Computed values

| Crystal | Symmetry | System | Method | Remark | Surface energy σ [J m⁻²] |
|---|---|---|---|---|---|
| ordered W$_{0.5}$Mo$_{0.5}$AlN$_{2}$ | P3m1, trigonal | (11$\bar{2}$0) surface, 6.0 Å thin film | r²SCAN | - | 1.67 |
| Nb$_{3}$Au$_{2}$ | I4/mmm, tetragonal | (110) surface, 4.8 Å thin film | HISS | doubtful: it includes the strain energy of another functional's geometry | 1.84 |
| V$_{3}$Mo | Immm, orthorhombic | (010) surface, 12.8 Å thin film | MACE-MPA-0 (machine-learned potential) | - | 2.64 |
| Pd$_{3}$Se$_{2}$ | R32, rhombohedral | (0001) surface, 5.2 Å thin film | PBEsol | - | 1.15 |
| Ca$_{3}$Mg$_{4}$ | P6$_{3}$/m, hexagonal | (10$\bar{1}$0) surface, 8.1 Å thin film | MEAM (force field) | - | 0.53 |
| HfGaAl | P4/nmm | (001) surface, 7.0 Å film | PBEsol | - | 1.75 |
| PdAu3 | P63/mmc | (10-10) surface, 9.8 Å film | r²SCAN | - | 1.03 |
| Pd$_{3}$Ge | Pnma, orthorhombic | (010) surface, 3.9 Å thin film | HSE06 | doubtful: it includes the strain energy of another functional's geometry | 1.50 |
| HfNi2Si2 | I4/mmm | (100) surface, 3.7 Å film | SevenNet-l3i5 (machine-learned potential) | - | 1.63 |
| PtSbSe | P3m1 | (11-20) surface, 7.8 Å film | PBEsol | - | 0.94 |
| A-La$_{2}$O$_{3}$ | - | (10$\bar{1}$1) surface, 5.9 Å thin film | r²SCAN+D3(BJ)-ATM+SOC | doubtful: it includes the strain energy of another functional's geometry | 1.17 |
| CrPd2Au6 | C2/m | (001) surface, 6.1 Å film | TM | not the ground state; doubtful: it includes the strain energy of another functional's geometry | 1.59 |
| MgAgF4 | P21/c | (001) surface, 5.4 Å film | SevenNet-0 (machine-learned potential) | - | 0.35 |
| MgY2S3 | P-3m1 | (11-20) surface, 7.6 Å film | MS0 | doubtful: it includes the strain energy of another functional's geometry | 1.00 |
| Ti$_{3}$MoC$_{3}$ | Cmcm, orthorhombic | (001) surface, 6.4 Å thin film | r²SCAN | - | 1.88 |
| TaNb$_{2}$Mo$_{3}$ | Pmma, orthorhombic | (100) surface, 9.1 Å thin film | r²SCAN | - | 2.61 |
| KPrTe2 | R-3m | (11-20) surface, 4.6 Å film | PBEsol | - | 0.44 |
| ordered Mg$_{0.5}$Zn$_{0.5}$O | P$\bar{4}$m2, tetragonal | (100) surface, 11.3 Å thin film | HISS | doubtful: it includes the strain energy of another functional's geometry | 1.28 |
| CaAl$_{4}$ | I4/mmm, tetragonal | (100) surface, 4.3 Å thin film | r²SCAN+D4 | doubtful: it includes the strain energy of another functional's geometry | 1.01 |
| orthorhombic CaGeO$_{3}$ perovskite | - | (001) surface, 7.9 Å thin film | rigid-ion Morse (force field) | - | 1.86 |
| Zn$_{3}$Se$_{2}$Te | P6$_{3}$mc, hexagonal | (10$\bar{1}$0) surface, 10.6 Å thin film | r²SCAN | - | 0.29 |
| Hf$_{2}$ZrIn$_{3}$ | Cmmm, orthorhombic | (010) surface, 6.6 Å thin film | WC | doubtful: it includes the strain energy of another functional's geometry | 1.53 |
| LaTaN$_{2}$O | Pmc2$_{1}$, orthorhombic | (010) surface, 11.3 Å thin film | r²SCAN | - | 1.71 |
| SrCa$_{2}$Te$_{3}$ | Immm, orthorhombic | (001) surface, 6.8 Å thin film | HSE06 | - | 0.73 |